First-principles data

Crystal  Symmetry  Functional  Formation energy from the elements [eV/atom]
Ni₈FeS₈  Fm3̄m, no. 225  r²SCAN  -0.5
Cu₂InVS₄  Ama2, no. 40  r²SCAN  -0.7
PtInSb  F-43m  r²SCAN  -0.5
C₅H₁₀N₂O₅  C2/c, no. 15  r2SCAN+rVV10  -0.7